Calculated properties

1. LiCaVO4 (Cmcm, no. 63): r2SCAN+SOC valence-band spin splitting 0.00 meV, α (VB spin splitting) 0.00 eV Å, SOC-induced conduction-band spin splitting 0.00 meV, linear spin-splitting coefficient of the conduction band 0.00 eV Å
2. Sc3Ir3Ge2B (P-62m, no. 189): DFT (r2SCAN) mean atomic volume 15.1 Å^3/atom
3. Pt8Cu2In (C2/m): DFT (r2SCAN) average Bader volume per Pt atom 16.5 Å³, average Bader volume per Cu atom 10.3 Å³, average Bader volume per In atom 12.5 Å³
4. Ti2Pt9Cu (P4/mmm): DFT (r2SCAN) density of electronic states at ε_F 0.82 per eV per atom
5. Nb4InC2Se (P-6m2, no. 187): DFT (r2SCAN) 4d-projected electron count per Nb site in the occupied bands 4.1, occupied Nb 4d band centre relative to E_F -3.48 eV, 5s-projected electron count per In site in the occupied bands 1.1, occupied In 5s band centre relative to E_F -5.88 eV, 5p-projected electron count per In site in the occupied bands 2.1, occupied In 5p band centre relative to E_F -3.06 eV
6. Pd2HfF8 (C2/m, no. 12): DFT (r2SCAN) 4d-projected electron count per Pd site in the occupied bands 8.3, normalized first moment of the occupied Pd 4d projected density of states about the VBM -1.43 eV, 5d-projected electron count per Hf site in the occupied bands 1.4, normalized first moment of the occupied Hf 5d projected density of states about the VBM -4.65 eV, 2p-projected electron count per F site in the occupied bands 5.6, normalized first moment of the occupied F 2p projected density of states about the VBM -3.66 eV
7. W2Co (I4/mcm): DFT (r2SCAN) lightness (L*) 80, CIE 1976 a* coordinate 1, CIELAB b* 2, chroma (C*_ab) 2
8. Zr4TiSiSb2 (I4/mcm, no. 140): DFT (r2SCAN) (ρλ)_max (worst transport axis) 35.0 ×10⁻¹⁶ Ω m²
9. CsInTe2 (C2/c, no. 15): r2SCAN+rVV10 shifted to the HSE06 gap zero-frequency electronic refractive index 2.39, electronic contribution to the dielectric constant 5.69, index of refraction at 589 nm 2.65, long-wavelength birefringence 0.048, birefringence value (Δn) at λ = 589 nm 0.140, photon energy hν at the 1 per micron onset of direct absorption 2.40 eV
10. Sr8Ga2Ge (C2/m, no. 12): DFT (r2SCAN) Sr 4d PDOS at E_F (states/eV/Sr atom) 0.37, Ga 4s PDOS at E_F (states/eV/Ga atom) 0.021, Ga 4p PDOS at E_F (states/eV/Ga atom) 0.23, Ge 4s PDOS at E_F (states/eV/Ge atom) 0.016, Ge 4p PDOS at E_F (states/eV/Ge atom) 0.20
11. Y2NiIr2 (C2/c): DFT (r2SCAN) 4d-projected electron count per Y site in the occupied bands 2.0, occupied Y 4d band centre relative to E_F -2.65 eV, 3d-projected electron count per Ni site in the occupied bands 8.8, occupied Ni 3d band centre relative to E_F -1.56 eV, 5d-projected electron count per Ir site in the occupied bands 8.1, occupied Ir 5d band centre relative to E_F -2.77 eV
12. SrCaTe4 (P4/nbm, no. 125): r2SCAN+rVV10 E_hull 30 meV atom⁻¹, cohesive energy (E_coh) 3.65 eV/atom, density 5.41 g/cm^3, formation energy with SOC -1.284 eV/atom